Q: What does r2SCAN ΔSCF on HSE06+D3(BJ) geometries give for an O atom (bonded to 2 Hf at 1.89 to 2.07 Å with an angle of 144°; 0.0 Å from the defect's centre; 2.0 Å into the amorphous HfO2 from the interface) at an O dangling bond (backed by one Hf) (charge -1; 2.0 Å into the amorphous HfO2 from the interface) in a stack of HfO$_2$ (amorphous) on MoS$_2$ (monolayer) (remark: atoms' shifts narrowly missed their lab check; one small model of the interface)?
A: The O 1s CLS vs. the same atom with the defect absent is -1.53 eV.

Q: What does PBEsol on r2SCAN geometries give for slip by 1/2[1-11] on (110) in FeAl (Pm-3m) (remark: not checked against measurements)?
A: The γ$_{us}$ (normal and lateral relaxation) is 838 mJ/m².

Task: estimate the rev-vdW-DF2 result for a vdW heterobilayer with WSe$_2$ as the bottom layer and H-MoSTe as the top layer (Te-Mo-S, Te at the interface) in AbA CbC registry (bottom-up stacking notation, uppercase anions, strained into a commensurate 1×1 cell) (remark: not checked against measurements; sensitive to the choice of valence shells).
Answer: total energy referenced to the AbA BaB-stacked structure 39.13 meV per unit cell and vertical separation between the closest atomic planes of neighboring layers 3.539 Å

Task: estimate the r2SCAN+rVV10 result for Mg/Hf co-substituted wurtzite AlN with cation-site fractions of 8.33% Mg and 8.33% Hf ((0001) film, ε$_{xx}$ = ε$_{yy}$ = 0%, single SQS cell (Al$_{40}$Mg$_4$Hf$_4$N$_{48}$)) (remark: this method missed its lab check).
Answer: k_t² 11.1 %

Q: What does LC-ωPBE-D3(BJ)/SMD//B3LYP-D4 with no outer waters and a literature proton hydration energy give for the deprotonation of [MoO$_2$(H$_2$PO$_4$)(OH)(H$_2$O)$_2$] to [MoO$_2$(HPO$_4$)(OH)(H$_2$O)$_2$]⁻ and H⁺ in aqueous solution (ligand, in any protonation state: phosphate) (remark: the same calculation in ωB97M-V/SMD missed its lab check; the method's mean absolute error on like measurements is 4.1 log units)?
A: The dissociation constant (pKa, 25 °C) is 0.4.

Q: What does r2SCAN on HSE06 geometries give for the hydrogen–silicon complex ($\mathrm{H_{i}}$–$\mathrm{Si_{Al}}$) in alpha-aluminium oxide (R-3c) (charge +1, spin 1/2, about C1 symmetry, nucleus: H with 2 Al at 1.91 to 1.96 Å and 6 O at 2.01 to 2.06 Å, part of the defect and with the most spin) (remark: this charge is never the stable one)?
A: The A$_{iso}$(¹H) is 1441 MHz, the electron–nuclear dipolar coupling A$_{dip}$ of ¹H (A∥ = A$_{iso}$ + 2A_dip) is 8.42 MHz and the Voronoi spin population of the atom is 0.655 electrons.

Q: What does PBE0-D3(BJ) on r2SCAN+rVV10 geometries give for one H2 molecule in amorphous ZrO2 (at one cell's bottleneck, in a ring of 4 Zr and 4 O atoms, centred 0.64 Å from the nearest atom of the undisturbed glass, closest contact H to O 1.90 Å) (remark: not checked against measurements; a learned potential made the glass; bonds of the glass change; for the intact gas, which may also react with the glass)?
A: The E$_{TS}$ − E$_{gas}$ for permeation (TS: highest point of the easiest path through the glass, gas: free-gas reference state) is 2.01 eV and the diffusion barrier (highest point on the lowest-barrier path through the glass, relative to the lowest-energy site) is 1.80 eV.

Task: estimate the r2SCAN+rVV10 result for 3-hexyne adsorbed on Si(100)-(2×1), with one Cl on each dimer atom (coverage 0.85 per nm², reacted: C6H10Cl (with Cl from the surface, on Si)) (remark: not checked against measurements; other products may be lower).
Answer: adsorption energy of the reacted state relative to the gas-phase molecule (negative if exothermic) -0.51 eV